{"formula": "unsupported (-111) nanosheet comprising 2 cationic layers of m-ZrO2 (P21/c)", "case": "clean surface", "xc": "HSE06 on r²SCAN+rVV10 geometries", "remark": "not checked against measurements", "surface formation energy (mean of both faces) [J/m2]": 1.02, "total energy relative to the bulk m-phase (P21/c) [meV per cation]": 703.4, "magnitude of the vacuum-level offset between the two faces [eV]": 0.00}
{"formula": "unsupported (001) nanosheet comprising 6 cationic layers of m-Hf0.5Zr0.5O2 (P21/c)", "case": "Hf/Zr in alternate layers, double-sided adsorption, 2 HCl per side, cell area 27 Å²", "xc": "r²SCAN on r²SCAN+rVV10 geometries", "remark": "not checked against measurements", "surface formation energy (mean of both faces, relative to the crystal and free HCl at 0 K) [J/m2]": -0.10, "ΔE vs. bulk m-phase (P21/c) and free HCl at 0 K [meV per cation]": -28.8, "parent-crystal ΔE vs. bulk monoclinic (P21/c) [meV per cation]": 0.3, "ΔE_ads per HCl vs. the bare slab (exothermic if negative) [eV]": -1.474}
{"formula": "free-standing (0001) film of 8 cation layers cut from layered hexagonal (P63/mmc) ZnO", "case": "indices defined for lattice constants 3.4, 3.4, 4.4 Å, nothing adsorbed", "xc": "r²SCAN+rVV10", "remark": "not checked against measurements", "surface formation energy (mean of both faces) [J/m2]": 0.74, "total energy minus that of bulk wurtzite (B4, P63mc) [meV per cation]": 223.2, "energy of the crystal that it was cut from relative to the bulk wurtzite (P63mc) phase [meV per cation]": 106.9, "magnitude of the vacuum-level offset between the two faces [eV]": 0.01}
{"formula": "freestanding anatase (I41/amd) TiO2 (110) slab with 13 cation layers", "case": "clean surface", "xc": "HSE06 on r²SCAN+rVV10 geometries", "remark": "not checked against measurements", "surface formation energy (mean of both faces) [J/m2]": 1.24, "magnitude of the vacuum-level offset between the two faces [eV]": 0.01}
{"formula": "RuAl", "sg": "Pm-3m", "case": "(2 -1 1) facet, unreconstructed, vicinal to Al-ended (100), lowest-energy edge termination in PBEsol at midway chemical potentials, whose least coordinated atom is Al with 6 neighbours, stoichiometric", "xc": "r²SCAN+rVV10 on rescaled PBEsol geometries", "remark": "not checked against measurements", "surface formation energy (chemical potentials midway between the pure elements' limits) [J/m2]": 2.36}
{"formula": "unsupported (011) nanosheet comprising 8 cationic layers of m-HfO2 (P21/c)", "case": "1 O removed per 37 Å² of each surface, with 2 F added in place of each", "xc": "r²SCAN on r²SCAN+rVV10 geometries", "remark": "not checked against measurements", "surface formation energy (mean of both faces, relative to the crystal and free HF and H2O at 0 K) [J/m2]": 0.28, "formation energy relative to bulk monoclinic P21/c and gas-phase HF and H2O at 0 K [meV per cation]": 79.9, "formation energy of the F-substituted slab from the clean slab and HF with loss of H2O, per O replaced by 2 F (negative if favourable) [eV]": -3.436, "magnitude of the vacuum-level offset between the two faces [eV]": 0.00}
{"formula": "Al", "sg": "Fm-3m", "case": "(112)-oriented surface, unreconstructed (111) vicinal", "xc": "LDA on rescaled PBEsol geometries", "remark": "not checked against measurements", "surface formation energy [J/m2]": 1.13, "measured": "Al (Fm-3m): mean surface energy 0.98 J/m² (solid-vapor surface)"}
{"formula": "free-standing (10-11) film of 6 cation layers cut from hexagonal (P-3m1) La2O3", "case": "indices defined for lattice constants 3.9, 3.9, 6.1 Å, nothing adsorbed", "xc": "HSE06 on r²SCAN+rVV10 geometries", "remark": "not checked against measurements", "surface formation energy (mean of both faces) [J/m2]": 1.20, "energy relative to the bulk hexagonal (P-3m1) phase [meV per cation]": 341.9, "magnitude of the vacuum-level offset between the two faces [eV]": 0.01}
{"formula": "Ni2Si", "sg": "Pnma", "case": "(110)-oriented surface, outer planes as cut: Si/Si/Ni/Ni at depths of 0.0/0.2/0.4/0.7 Å, axes: 5.0 × 3.7 × 7.0 Å", "xc": "optB88-vdW//rev-vdW-DF2", "remark": "not checked against measurements", "surface formation energy (at mid-range chemical potentials) [J/m2]": 2.02}
{"formula": "isolated slab of 6 cation layers cleaved from bulk α-Al2O3 (corundum, R-3c) along the (0001) plane", "case": "indices defined for lattice constants 4.8, 4.8, 13.0 Å, nothing adsorbed", "xc": "PBEsol on r²SCAN+rVV10 geometries", "remark": "not checked against measurements", "surface formation energy (mean of both faces) [J/m2]": 1.85, "energy relative to the bulk α (corundum, R-3c) phase [meV per cation]": 376.8, "magnitude of the vacuum-level offset between the two faces [eV]": 0.01}